First-principles data

With vdW-DF2, we obtain for SiH4 adsorbed on Cu(100), with half a layer of Cl in fourfold hollows (c(2×2)) (0.99 intact molecules per nm²) (remark: not checked against measurements) an adsorbate binding energy E$_{b}$ (more negative = stronger binding) of -0.18 eV.

With vdW-DF2, we obtain for the GeCl$_{4}$/TiN(100) adsorption system with a bare substrate (0.86 intact molecules per nm²) (remark: the same calculation in r2SCAN+rVV10 missed its lab check; partly dissociated, with a bond stretched by over 18%) an adsorbate binding energy E$_{b}$ (more negative = stronger binding) of -4.65 eV.

Calculations on iPrOH adsorbed on 4H-SiC(0001), with one OH on each top Si atom (1.02 intact molecules per nm²) with r²SCAN+rVV10 (remark: not checked against measurements; an idealized termination) yield an adsorbate binding energy E$_{b}$ (more negative = stronger binding) of -0.60 eV.

With optB88-vdW//rev-vdW-DF2, we obtain for CoCp(CO)2 adsorbed on Co/Si-terminated CoSi2(110) (remark: the same calculation in rev-vdW-DF2 missed its lab check) an adsorption energy ΔE$_{ads}$ (exothermic negative) of -1.82 eV and a reaction energy to form it from solid cobalt and gaseous CH$_{4}$, H$_{2}$O and H$_{2}$ of 7.75 eV.